{"compound": "Sc2ZrAu6", "space_group": "C2/m", "method": "r2SCAN meta-GGA", "Zr–Au nearest-neighbor distance [Å]": 2.86, "d_NN(Au–Au) [Å]": 2.87, "Sc–Au nearest-neighbor distance [Å]": 2.88}
{"compound": "K3Cu2PdF9", "space_group": "P4/mmm", "method": "r2SCAN+U", "Cu–F nearest-neighbor distance [Å]": 1.89, "Pd–F nearest-neighbor distance [Å]": 2.09, "K–F nearest-neighbor distance [Å]": 2.81}